DFT-r2SCAN gives Zr4CN3 [Pm-3m] an ωp,mid/ωp,max (principal values) of 1.
r²SCAN+rVV10 predicts that BaIn₂Sb₂ [P6₃/mmc] (remark: only rough, in a semimetal) has an ωp,mid/ωp,max (principal values) of 0.35.
r²SCAN+rVV10 predicts that Na₄BaTe₂ [R3m] has an ωp,mid/ωp,max (principal values) of 1.
DFT-r2SCAN predicts that Pt2Au3Al10 [Immm] has an ωp,mid/ωp,max (principal values) of 0.97.